{"formula": "Sc5Cu4Al", "sg": "P4/mmm", "case": "+4.5% uniaxial strain along [100], other dimensions held", "xc": "r2SCAN+D3(BJ)-ATM", "density of states N(E) averaged over approximately EF ± 0.2 eV [states/eV per atom]": 0.672}
{"formula": "Y3ScGeBiSe2", "sg": "Pm", "case": "on the lattice of Y3ScGeBiTe2", "xc": "optB88-vdW", "density of states N(E) averaged over approximately EF ± 0.2 eV [states/eV per atom]": 0.345}
{"formula": "tetragonal VMoCo8", "sg": "#83", "xc": "r2SCAN+rVV10", "remark": "doubtful", "density of states N(E) averaged over approximately EF ± 0.2 eV [states/eV per atom]": 0.723, "electron spin polarization in an energy window around EF [%]": -57.78, "maximum spin magnetic moment on a single atom [μB]": 1.730}
{"formula": "IrPd2", "sg": "I4/mmm", "xc": "LDA", "density of states N(E) averaged over approximately EF ± 0.2 eV [states/eV per atom]": 1.775, "mean Fermi velocity ⟨vF⟩ [10⁵ m/s]": 3.181}